## reaction Ru(hfac)2(CO)2* → Ru(hfac)2(CO)* + CO* on Ru(0001) precovered with 5.0 O per nm², 1.59 nm² cell, hfac: hexafluoroacetylacetonate
harmonic transition-state theory on RPBE//rev-vdW-DF2 results
remark: any barrier to entering the layer is left out; may be too fast, as any rise to the separated fragments isn't counted
decadic logarithm of the reactive sticking coefficient at 300 °C in the absence of blocking by the layer: -23.8